{"compound": "La2ZnO4", "space_group": "I4/mmm, no. 139", "system": "applied [110]–[001] shear of +2.25%", "method": "GGA-PBEsol", "remark": "doubtful", "direction-averaged hole mass m_h (harmonic mean) [m_0]": 0.673}
{"compound": "Cs3BrI2", "space_group": "P4/mmm, no. 123", "system": "+1.5% biaxial strain parallel to (001), zero out-of-plane strain", "method": "GGA-PBEsol", "direction-averaged hole mass m_h (harmonic mean) [m_0]": 1.089, "E(ε) − E(0) [meV atom⁻¹]": 1.860, "⟨σ_∥⟩ (tension positive) [GPa]": 0.469}